| compound | space group | method | ΔHf [eV per atom] |
|---|---|---|---|
| PbPa2NpO8 | No. 119 | r²SCAN | -3.38 |